| Compound | Symmetry | Case | Theory | Remark | Most positive stable charge [e] | Lowest stable charge state [e] |
|---|---|---|---|---|---|---|
| CuAu-ordered AlGaAs$_{2}$ | P-4m2 | interstitial Cr atom, an ordered alloy | r²SCAN with HSE06 band edges | a lower state may be missing | 1 | 0.00 |